Task: estimate the r2SCAN result for O4PbW-III.
Answer: O 2p electron count per atom (filled states) 4.8 and centre of gravity of the occupied O 2p states with respect to the top of the valence band -2.61 eV

Q: What does r²SCAN+rVV10 give for triclinic C10H12ClCuNO4 [P-1]?
A: The C 2p electron count per atom (filled states) is 2.6, the centre of gravity of the occupied C 2p states with respect to the top of the valence band is -5.53 eV, the O 2p electron count per atom (filled states) is 4.7, the centre of gravity of the occupied O 2p states with respect to the top of the valence band is -4.16 eV, the Cl 3p electron count per atom (filled states) is 5.1 and the centre of gravity of the occupied Cl 3p states with respect to the top of the valence band is -3.17 eV.

Q: What does r2SCAN give for hexagonal GeTiZr [P-62m]?
A: The Zr 4d electron count per atom (filled states) is 3.2, the Zr 4d-band center vs. EF (occupied states) is -1.56 eV, the Ti 3d electron count per atom (filled states) is 2.9, the Ti 3d-band center vs. EF (occupied states) is -1.26 eV, the Ge 4s electron count per atom (filled states) is 1.3 and the Ge 4s-band center vs. EF (occupied states) is -8.88 eV.

Q: What does r2SCAN give for CsCl-type InRh [Pm-3m]?
A: The Rh 4d electron count per atom (filled states) is 8.5, the Rh 4d-band center vs. EF (occupied states) is -2.66 eV, the In 5s electron count per atom (filled states) is 0.9, the In 5s-band center vs. EF (occupied states) is -7.16 eV, the In 5p electron count per atom (filled states) is 2.0 and the In 5p-band center vs. EF (occupied states) is -4.35 eV.

Task: estimate the r2SCAN result for trigonal Hf2InRh3 [P-3m1].
Answer: Hf 5d electron count per atom (filled states) 2.8, Hf 5d-band center vs. EF (occupied states) -3.39 eV, Rh 4d electron count per atom (filled states) 8.3, Rh 4d-band center vs. EF (occupied states) -3.17 eV, In 5s electron count per atom (filled states) 1.1 and In 5s-band center vs. EF (occupied states) -6.98 eV

Task: estimate the r2SCAN result for hexagonal CuPbY [P63mc].
Answer: Y 4d electron count per atom (filled states) 2.1, Y 4d-band center vs. EF (occupied states) -2.53 eV, Cu 3d electron count per atom (filled states) 9.7, Cu 3d-band center vs. EF (occupied states) -3.43 eV, Pb 6s electron count per atom (filled states) 1.5 and Pb 6s-band center vs. EF (occupied states) -9.52 eV

Task: estimate the r2SCAN result for monoclinic Cs2Nb2O7Ra [C2/m].
Answer: Cs 5p electron count per atom (filled states) 5.9, centre of gravity of the occupied Cs 5p states with respect to the top of the valence band -7.02 eV, Nb 4d electron count per atom (filled states) 2.6, centre of gravity of the occupied Nb 4d states with respect to the top of the valence band -3.21 eV, O 2p electron count per atom (filled states) 5.0 and centre of gravity of the occupied O 2p states with respect to the top of the valence band -1.91 eV

Q: What does r²SCAN+rVV10 give for UOIBr [Pc]?
A: The I 5p electron count per atom (filled states) is 5.1, the centre of gravity of the occupied I 5p states with respect to the top of the valence band is -2.28 eV, the Br 4p electron count per atom (filled states) is 5.2 and the centre of gravity of the occupied Br 4p states with respect to the top of the valence band is -3.10 eV.

Q: What does r2SCAN give for monoclinic CuGaLa3 [P21/m]?
A: The Ga 4s electron count per atom (filled states) is 1.2, the Ga 4s-band center vs. EF (occupied states) is -6.05 eV, the Ga 4p electron count per atom (filled states) is 2.1 and the Ga 4p-band center vs. EF (occupied states) is -1.49 eV.

Task: estimate the r2SCAN result for Dy3Ru4Si12 [Cmce].
Answer: Dy 5d electron count per atom (filled states) 2.2, Dy 5d-band center vs. EF (occupied states) -3.75 eV, Ru 4d electron count per atom (filled states) 7.6, Ru 4d-band center vs. EF (occupied states) -3.30 eV, Si 3p electron count per atom (filled states) 2.7 and Si 3p-band center vs. EF (occupied states) -4.61 eV

Q: What does r2SCAN give for La4Ag2GaAl [R-3m]?
A: The La 5d electron count per atom (filled states) is 2.1, the La 5d-band center vs. EF (occupied states) is -1.77 eV, the La 4f electron count per atom (filled states) is 0.1, the La 4f-band center vs. EF (occupied states) is -1.17 eV, the Ag 4d electron count per atom (filled states) is 9.7 and the Ag 4d-band center vs. EF (occupied states) is -4.96 eV.

Task: estimate the r2SCAN result for tetragonal La2PtRh3Sn4 [P-4m2].
Answer: La 5d electron count per atom (filled states) 2.0, La 5d-band center vs. EF (occupied states) -2.33 eV, La 4f electron count per atom (filled states) 0.2, La 4f-band center vs. EF (occupied states) -1.69 eV, Rh 4d electron count per atom (filled states) 8.5 and Rh 4d-band center vs. EF (occupied states) -2.32 eV

Q: What does r²SCAN+U+rVV10 give for CuMn3Br8 [C2/m]?
A: The Cu 3d electron count per atom (filled states) is 9.5, the centre of gravity of the occupied Cu 3d states with respect to the top of the valence band is -2.42 eV, the Mn 3d electron count per atom (filled states) is 5.2, the centre of gravity of the occupied Mn 3d states with respect to the top of the valence band is -3.39 eV, the Br 4p electron count per atom (filled states) is 5.5 and the centre of gravity of the occupied Br 4p states with respect to the top of the valence band is -2.44 eV.

Task: estimate the r²SCAN+rVV10 result for Na6ZnTe4 [P63mc].
Answer: Zn 3d electron count per atom (filled states) 10, centre of gravity of the occupied Zn 3d states with respect to the top of the valence band -6.53 eV, Te 5s electron count per atom (filled states) 1.8, centre of gravity of the occupied Te 5s states with respect to the top of the valence band -10.02 eV, Te 5p electron count per atom (filled states) 5.3 and centre of gravity of the occupied Te 5p states with respect to the top of the valence band -1.37 eV

Task: estimate the r2SCAN result for rhombohedral HfS3Sr [R3c].
Answer: Hf 5d electron count per atom (filled states) 2.7, S 3p electron count per atom (filled states) 4.9 and centre of gravity of the occupied S 3p states with respect to the top of the valence band -2.06 eV

Q: What does r2SCAN give for tetragonal AgCa5Zn4 [P4/mmm]?
A: The Ag 4d electron count per atom (filled states) is 9.9, the Ag 4d-band center vs. EF (occupied states) is -5.04 eV, the Zn 3d electron count per atom (filled states) is 10 and the Zn 3d-band center vs. EF (occupied states) is -7.16 eV.